A neutral Au-on-Bi antisite in CaAuBi [R-3m] (24-atom cell, from the pure elements) was studied in PET-OMAD-S (machine-learned potential), where its formation energy equals 0.88 eV.

Within r2SCAN+rVV10, the neutral O self-interstitial (O_i) in trigonal Lu2O2S [P-3m1] (30-atom supercell, elemental reference states) is found to have a formation energy of -0.17 eV.